- GaCd2LiS4 (space group I-4, tetragonal): PBEsol E_f -0.83 eV atom⁻¹
- Cd3Pb3SSe5 (space group P3m1, trigonal): TPSS (remark: doubtful: it includes the strain energy of another functional's geometry) E_f -0.55 eV atom⁻¹
- Ge2SnCl7F (space group Cm, monoclinic): rev-vdW-DF2 E_f -1.14 eV atom⁻¹
- Al2P2SnO8 (space group P-3): r2SCAN+rVV10 E_f -2.00 eV atom⁻¹
- Ta4Sc5S (space group I4/mmm, tetragonal): PBEsol E_f -0.31 eV atom⁻¹
- Tl2O6BrCl (space group R3m): MACE-MPA-0 (machine-learned potential) E_f -0.46 eV atom⁻¹
- VZnCd2 (space group P4/mmm): r2SCAN E_f 0.22 eV atom⁻¹
- Pt6Ti2HfMg3 (space group Cmmm, orthorhombic): HSE06 (remark: doubtful: it includes the strain energy of another functional's geometry) E_f -1.05 eV atom⁻¹
- CoMnB2 (space group Pmc2_1, orthorhombic): HSE06 (remark: doubtful: it includes the strain energy of another functional's geometry) E_f -0.04 eV atom⁻¹
- Mo3V2Ta (space group I4/mmm, tetragonal): HSE06 E_f -0.12 eV atom⁻¹
- AlSi4Mo5 (space group P4/mmm, tetragonal): PET-OMAD-S (machine-learned potential) E_f -0.17 eV atom⁻¹
- Al4RhCo (space group Cmmm, orthorhombic): mBEEF (remark: doubtful: it includes the strain energy of another functional's geometry) E_f -0.67 eV atom⁻¹
- AlNi3Mn4 (space group Immm, orthorhombic): MACE-MPA-0 (machine-learned potential) (remark: doubtful: it relaxed to a cell whose proportions differ from the given one's by over 8%) E_f -0.17 eV atom⁻¹
- C10H10F6IN2P (space group C2/m, monoclinic): HSE06+D3(BJ) (remark: doubtful: it includes the strain energy of another functional's geometry) E_f -0.70 eV atom⁻¹
- Y3Sc2AlN6 (space group Pmm2): PBEsol E_f -1.72 eV atom⁻¹
- Sn2Cd2MgS5 (space group R-3m, rhombohedral): r2SCAN E_f -0.77 eV atom⁻¹